formula	symmetry	case	theory	result
Os2B3	P63/mmc	-	LDA	heat of formation -0.3 eV per atom
ZrCu5P	No. 123	-	r²SCAN+SOC	cell volume per atom 14 Å^3/atom
SrAg2PbS4	No. 121	uniaxially strained by +1.5% along [100]	AM05	density of states within about 0.2 eV of the Fermi energy 0.581 states/eV per atom
ordered Ca2BO3Br0.5Cl0.5	No. 156	-	PBEsol	cell volume per atom 15 Å^3/atom